- amorphous Al2O3 with 7.2 F per nm², surface Al atom (bonded to F and 3 O; 1.6 Å below the adsorbate-free surface's top heavy atom) beside intact adsorbed aniline, coverage 0.90 per nm²: r2SCAN ΔSCF on r2SCAN+rVV10 geometries (remark: its lab check passed, but had no case like this; one small patch, and a learned potential made the glass; the surface is metastable, as it has a lower form; its calibration, in a metal, may not carry over; a bond of the surface opens) BE(Al 2p3/2) relative to E<sub>vac</sub> of the surface prior to adsorption (single-line experimental calibration) 81.11 eV